BEEF-vdW, on RPBE's structures gives the Ni2Ta9S6(10-10) surface in P-62m a BEEF-vdW hydrogen adsorption energy E_ads of -0.98 eV.
BEEF-vdW, on RPBE's structures gives the (010) surface of HfTaN2 in Pbcm a BEEF-vdW hydrogen adsorption energy E_ads of -0.77 eV.
BEEF-vdW, on RPBE's structures predicts that the Zr6ZnTe2(10-10) surface in P-62m has a BEEF-vdW hydrogen adsorption energy E_ads of -1.18 eV.
BEEF-vdW, on RPBE's structures predicts that the magnesium plumbide(210) surface in Pnma has a BEEF-vdW hydrogen adsorption energy E_ads of -0.35 eV, a BEEF-vdW adsorption energy of CO of -0.35 eV and a ΔE_H* − ΔE_CO* (BEEF-vdW) of 0.00 eV.
BEEF-vdW, on RPBE's structures gives the Sc5Rh4Ge10(110) surface in P4/mbm a BEEF-vdW hydrogen adsorption energy E_ads of -0.41 eV, a BEEF-vdW adsorption energy of CO of -1.37 eV and a ΔE_H* − ΔE_CO* (BEEF-vdW) of 0.96 eV.
BEEF-vdW, on RPBE's structures predicts that the Zr2Mo3Ir(11-20) surface in P6_3/mmc has a BEEF-vdW hydrogen adsorption energy E_ads of -0.68 eV.
BEEF-vdW, on RPBE's structures gives the B20 chromium monosilicide(100) surface a BEEF-vdW hydrogen adsorption energy E_ads of -0.21 eV, a BEEF-vdW adsorption energy of CO of -1.35 eV and a ΔE_H* − ΔE_CO* (BEEF-vdW) of 1.14 eV.
BEEF-vdW, on RPBE's structures predicts that the Ni5RhIn3Sn3(100) surface in Pmm2 has a BEEF-vdW hydrogen adsorption energy E_ads of -0.51 eV, a BEEF-vdW sulfur adsorption energy E_ads of -1.40 eV and an E_ads(H) − E_ads(S) (BEEF-vdW) of 0.89 eV.
BEEF-vdW, on RPBE's structures predicts that the Ti4CO5(001) surface in C2/m has a BEEF-vdW hydrogen adsorption energy E_ads of -0.29 eV.
BEEF-vdW, on RPBE's structures gives the zeta-Fe2N-type ditungsten carbide(111) surface a BEEF-vdW hydrogen adsorption energy E_ads of -0.85 eV.
BEEF-vdW, on RPBE's structures predicts that the Rh3Te8(10-11) surface in R-3 has a BEEF-vdW hydrogen adsorption energy E_ads of -0.12 eV, a BEEF-vdW sulfur adsorption energy E_ads of -0.15 eV and an E_ads(H) − E_ads(S) (BEEF-vdW) of 0.03 eV.
BEEF-vdW, on RPBE's structures gives the Zr3Bi(110) surface in I-4 a BEEF-vdW hydrogen adsorption energy E_ads of -0.81 eV.
BEEF-vdW, on RPBE's structures gives the Ti2Si(101) surface in I4/mcm a BEEF-vdW hydrogen adsorption energy E_ads of -0.99 eV.
BEEF-vdW, on RPBE's structures gives the PrMgSn(101) surface in Pnma (slab: large) a BEEF-vdW hydrogen adsorption energy E_ads of -0.66 eV.
BEEF-vdW, on RPBE's structures predicts that the (11-20) surface of Ti2NbMo2 in R-3m has a BEEF-vdW hydrogen adsorption energy E_ads of -0.88 eV.
BEEF-vdW, on RPBE's structures gives the Cu2HgSnTe4(001) surface in I-42m (remark: relaxed again to a volume 10% larger than its try's) a BEEF-vdW hydrogen adsorption energy E_ads of 1.15 eV, a BEEF-vdW sulfur adsorption energy E_ads of 0.45 eV and an E_ads(H) − E_ads(S) (BEEF-vdW) of 0.70 eV.
BEEF-vdW, on RPBE's structures gives the stannite Cu2HgSiTe4(001) surface (remark: relaxed again to a volume 9% larger than its try's) a BEEF-vdW hydrogen adsorption energy E_ads of 0.68 eV.
BEEF-vdW, on RPBE's structures predicts that the Hf3AlO(010) surface in Cmcm has a BEEF-vdW hydrogen adsorption energy E_ads of -0.79 eV.
BEEF-vdW, on RPBE's structures predicts that the (10-10) surface of Li2Pd in P6/mmm has a BEEF-vdW hydrogen adsorption energy E_ads of -0.14 eV.
BEEF-vdW, on RPBE's structures predicts that the trigonal barium disilicide(01-11) surface in P-3m1 has a BEEF-vdW hydrogen adsorption energy E_ads of -0.33 eV, a BEEF-vdW adsorption energy of CO of -0.66 eV and a ΔE_H* − ΔE_CO* (BEEF-vdW) of 0.33 eV.
BEEF-vdW, on RPBE's structures gives the Au2InGe(101) surface in Pmmn (slab: large) a BEEF-vdW hydrogen adsorption energy E_ads of 0.02 eV.
BEEF-vdW, on RPBE's structures predicts that the niobium indium carbide MAX phase(0001) surface has a BEEF-vdW hydrogen adsorption energy E_ads of -1.05 eV, a BEEF-vdW adsorption energy of OH of -2.09 eV and a ΔE_H* − ΔE_OH* (BEEF-vdW) of 1.04 eV.
BEEF-vdW, on RPBE's structures gives the Pu2Al3Si4(101) surface in Cmce a BEEF-vdW hydrogen adsorption energy E_ads of -0.27 eV, a BEEF-vdW sulfur adsorption energy E_ads of -2.23 eV and an E_ads(H) − E_ads(S) (BEEF-vdW) of 1.95 eV.
BEEF-vdW, on RPBE's structures gives the A15 Nb3Au(211) surface a BEEF-vdW hydrogen adsorption energy E_ads of -0.88 eV.
BEEF-vdW, on RPBE's structures predicts that the CaNi4O8(0001) surface in R-3m has a BEEF-vdW hydrogen adsorption energy E_ads of -0.88 eV.
BEEF-vdW, on RPBE's structures predicts that the HfTeSe(0001) surface in P3m1 has a BEEF-vdW hydrogen adsorption energy E_ads of 1.14 eV.
BEEF-vdW, on RPBE's structures gives the Sc4IrPt2(0001) surface in R-3m a BEEF-vdW hydrogen adsorption energy E_ads of -0.08 eV, a BEEF-vdW adsorption energy of CH3 of 0.35 eV and a ΔE_H* − ΔE_CH3* (BEEF-vdW) of -0.43 eV.
BEEF-vdW, on RPBE's structures gives the (10-10) surface of Zr5BSb3 in P63/mcm a BEEF-vdW hydrogen adsorption energy E_ads of -0.76 eV, a BEEF-vdW adsorption energy of OH of -2.02 eV and a ΔE_H* − ΔE_OH* (BEEF-vdW) of 1.26 eV.
BEEF-vdW, on RPBE's structures predicts that the TaMo2Be2(110) surface in P4/mbm has a BEEF-vdW hydrogen adsorption energy E_ads of -0.89 eV.